Task: estimate the r2SCAN result for B_Si in epsilon-FeSi (1 in 16) (remark: doubtful: the cells may be in different spin or electronic states, so their differences needn't come from the stated change).
Answer: ΔE_sub 0.86 eV